{"formula": "ordered Ba0.5Ca0.5HfO3", "sg": "Amm2, No. 38", "xc": "vdW-DF-cx", "ΔEf [eV atom⁻¹]": -3.68}
{"formula": "Ge2V2Te5", "sg": "P-3m1", "case": "on the lattice of Ge2Sb2Te5", "xc": "hybrid DFT (HSE06)", "net spin moment [μB/atom]": 0.45}
{"formula": "Ba3O2S", "sg": "I4/mmm, No. 139", "xc": "SevenNet-0 (machine-learned potential)", "remark": "without LO-TO splitting", "maximum zone-center phonon frequency (no LO-TO splitting) [1/cm]": 272}
{"formula": "ZnSiO3", "sg": "Pnma", "xc": "hybrid DFT (HSE06)", "calculated minimum direct energy gap [eV]": 5.803}
{"formula": "AlB7N6P2", "sg": "Pm, No. 6", "xc": "GFN1-xTB (tight binding)", "density of states within about 0.4 eV of the Fermi energy [states/eV per atom]": 0.165}
{"formula": "Mg3GdNi8", "sg": "R3m", "xc": "PBE+U", "unit cell dimension a [Å]": 4.884, "unit cell dimension c [Å]": 24.03}
{"formula": "Ga2YBN4", "sg": "Pm, No. 6", "case": "constrained to the ScGa2BN4 lattice", "xc": "DFT-PBE", "conduction-band effective mass [m_0]": 0.30}
{"formula": "GaTlSeTe", "sg": "P4mm, No. 99", "xc": "PET-OMAD-S (machine-learned potential)", "cell volume per atom [Å³ per atom]": 24.8}